Calculated properties

We ran transition-state theory on HSE06-D3(BJ)//r²SCAN+rVV10 on the reaction Ru(cymene)(chd·H)* + H2 → RuH(cymene)* + chd·H2 on amorphous SiO2 with 4.1 OH per nm², carrying the product of O-H* + Ru(cymene)(chd) → O-Ru(cymene)(chd·H)* (1.45 nm² cell, gas at 10 Pa) (remark: not checked against measurements; a higher saddle may lie on the way; a lower path may exist; a structure isn't fully relaxed; one patch of a glass that a learned potential made; the precursor's own reaction is doubtful; the slab has a lower form; with estimated vibrations) and found that its log10 of the rate constant from the adsorbed state in s⁻¹ at 250 °C is -2.5.

We ran transition-state theory on ωB97M-V//r²SCAN+rVV10 on the reaction Si-H* + HfCp(NMe2)3 → Si-Hf(C5H5)(NMe2)2* + HNMe2 (HfCp(NMe2)3 = (cyclopentadienyl)tris(dimethylamido)hafnium) on β-Si3N4(0001) with 6.0 Si-H/nm² and 6.0 NH/nm² (at a gas pressure of 10 Pa, in a 1.50 nm² simulation cell) (remark: r2SCAN+rVV10 missed its lab check on sticking probabilities; a lower path may exist; with estimated vibrations) and found that its log10 of the rate constant from the adsorbed state in s⁻¹ at 250 °C is -11.1.

When the reaction [C6H12BO2]* + Ru(EtCp)2 → EtCp* + [C6H12BO2]Ru(EtCp)* (Ru(EtCp)2 = bis(ethylcyclopentadienyl)ruthenium) at a full inhibitor layer of pinacolborane (bound by HBpin → BC6H12O2* + ½ H2; 2.5 per nm²) on bare Ru(0001) (1.57 nm² cell, gas at 10 Pa) is calculated with transition-state theory on optB88-vdW//r²SCAN+rVV10 (remark: not checked against measurements; from a constrained structure, not a true saddle; with estimated vibrations), the log10 of the rate constant from the adsorbed state in s⁻¹ at 250 °C is -47.4.

We ran transition-state theory on rev-vdW-DF2//r²SCAN+rVV10 on the reaction [C2H4S2]H* + HfCl4 → [C2H4S2]HfCl3* + HCl at a full inhibitor layer of 1,2-ethanedithiol (bound by ethanedithiol + OH* → C2H5S2* + H2O; 3.3 per nm²), less one molecule per cell, on amorphous HfO2 surface with an OH density of 6.7 nm⁻² (at a gas pressure of 10 Pa, in a 1.19 nm² simulation cell) (remark: not checked against measurements; one patch of a glass that a learned potential made; with estimated vibrations) and found that its log10 of the rate constant from the adsorbed state in s⁻¹ at 250 °C is 3.1.